Task: estimate the a mean-field microkinetic model on optB88-vdW//rev-vdW-DF2 (worse than guessing on published processes) result for Rh thermal ALD on Rh(111) (precursor: RhCp(1,3-butadiene), reactant: H₂O₂) (doses: 10 Pa for 2 s then 100 Pa for 10 s, with 5 s purges) (remark: this model missed its lab check; depends on steps whose barriers are unknown; the precursor already loosens a ligand as it lands; the model has no sink for the precursor's carbon, so any that stays limits growth).
Answer: low-temperature edge of the ALD window for temperatures scanned from 50 to 400 °C 225 °C

Q: What does a mean-field microkinetic model on r²SCAN+rVV10//rev-vdW-DF2 (worse than guessing on published processes) give for the three-step CpRu(CO)2Et/O₂/CH₃OH thermal ALD process for Ru on Ru(0001) (doses: 10 Pa for 2 s then 100 Pa for 10 s then 100 Pa for 10 s, with 5 s purges) (remark: this model missed its lab check; the model has no sink for the precursor's carbon, so any that stays limits growth)?
A: The low-temperature edge of the ALD window for temperatures scanned from 50 to 400 °C is 250 °C.

Task: estimate the a mean-field microkinetic model on optB88-vdW//rev-vdW-DF2 (worse than guessing on published processes) result for thermal atomic layer deposition of Ir on Ir(111) from IrH(PF₃)₄ and H₂O₂, with IrH(PF₃)₄ dosed first (doses: 10 Pa for 2 s then 100 Pa for 10 s, with 5 s purges) (remark: this model missed its lab check).
Answer: low-temperature edge of the ALD window for temperatures scanned from 50 to 400 °C 50 °C